Simulation summary

BiSbTe3 (space group P2_1/m); r²SCAN+rVV10 (remark: doubtful: it includes the strain energy of another functional's geometry); formation energy: -0.2 eV atom⁻¹
Zn3SSeTe (space group Imm2); PET-OMat-S (machine-learned potential); formation energy: -0.6 eV atom⁻¹
ZrTiNb2N4 (space group R3m); optB88-vdW (remark: doubtful: it includes the strain energy of another functional's geometry); formation energy: -1.6 eV atom⁻¹
NbRu2Ti (space group Fm-3m); PW91; formation energy: -0.5 eV atom⁻¹
ReSSe (space group P-6m2); r2SCAN meta-GGA (remark: doubtful: it includes the strain energy of another functional's geometry); formation energy: -0.2 eV atom⁻¹
WTiAl10 (space group P312); r2SCAN meta-GGA (remark: doubtful: it includes the strain energy of another functional's geometry); formation energy: -0.2 eV atom⁻¹
FeCr2S2Se2 (space group C2/m); MACE-MPA-0 (machine-learned potential); formation energy: -0.5 eV atom⁻¹
Bi2O3 (space group R-3c); DFT-LDA; formation energy: -1.2 eV atom⁻¹; vs measured: Bi2O3 (monoclinic, P21/c): formation enthalpy = -574 kJ/mol (298 K)
Sc2AlInN4 (space group Fmmm); DFT (PBEsol); formation energy: -1.2 eV atom⁻¹
Hf4WSi5 (space group R-3m); r2SCAN meta-GGA; formation energy: -0.4 eV atom⁻¹
hexagonal ZnTe (space group P6_3mc); PET-OMat-S (machine-learned potential); formation energy: -0.5 eV atom⁻¹; vs measured: ZnTe (F-43m): formation enthalpy = -0.609 eV/atom (298 K)
In3GaAl2N6 (space group Cm); rev-vdW-DF2 (remark: doubtful: it includes the strain energy of another functional's geometry); formation energy: -0.6 eV atom⁻¹
Nb3TiO8 (space group C222); WC; formation energy: -2.8 eV atom⁻¹
Cu2NiAg (space group F-43m); PET-OMat-S (machine-learned potential); formation energy: 0.2 eV atom⁻¹
CsK2Ni3F9 (space group R-3m); PBE+U; formation energy: -2.6 eV atom⁻¹
PbSnSSe (space group R3m); WC; formation energy: -0.3 eV atom⁻¹
SrHfO3 (space group Imma); r2SCAN meta-GGA (remark: doubtful: it includes the strain energy of another functional's geometry); formation energy: -3.7 eV atom⁻¹; vs measured: SrHfO3 (Pnma): formation enthalpy = -426.26 kcal/mol (298 K)
Li2CuSn (space group F-43m); DFT (PBEsol); formation energy: -0.3 eV atom⁻¹
Nb4CrN5 (space group R-3m); MACE-MPA-0 (machine-learned potential); formation energy: -0.8 eV atom⁻¹
NbSi7C8 (space group P3m1); SevenNet-0 (machine-learned potential); formation energy: -0.2 eV atom⁻¹
VSi2C3 (space group P3m1); SevenNet-l3i5 (machine-learned potential); formation energy: -0.1 eV atom⁻¹
BaNi2Si2O8 (space group P-3m1); PBE+U; formation energy: -2.3 eV atom⁻¹
GeBiSbTe4 (space group I-4m2); DFT-LDA (remark: doubtful: it includes the strain energy of another functional's geometry); formation energy: 0.0 eV atom⁻¹
RuCoSi4 (space group R-3m); revTPSS (remark: doubtful: it includes the strain energy of another functional's geometry); formation energy: -0.4 eV atom⁻¹
Sc3InN4 (space group R-3m); SevenNet-l3i5 (machine-learned potential); formation energy: -1.4 eV atom⁻¹
Cd3PAs (space group Cmme); DFT (PBEsol); formation energy: 0.1 eV atom⁻¹
HfZrGe2O8 (space group I-4m2); DFT-LDA (remark: doubtful: it includes the strain energy of another functional's geometry); formation energy: -2.9 eV atom⁻¹
TaCl5 (space group P21/c); PBE+D3(BJ); formation energy: -1.4 eV atom⁻¹; vs measured: TaCl5 (C2/m): formation enthalpy = -205.05 kcal/mol (298 K, chlorination calorimetry)
CuCoNiAl3 (space group P3m1); DFT (PBE); formation energy: -0.5 eV atom⁻¹
ZrTa2C3 (space group P2/m); PET-OMAD-S (machine-learned potential); formation energy: -0.8 eV atom⁻¹
SnGeSi2O8 (space group C2); DFT-LDA (remark: doubtful: it includes the strain energy of another functional's geometry); formation energy: -2.3 eV atom⁻¹
Ga4Al3As7 (space group R3m), R3m atomic arrangement with 14% mixed pairs; PET-MAD-S 1.6+D3(BJ) (machine-learned potential); formation energy: -0.5 eV atom⁻¹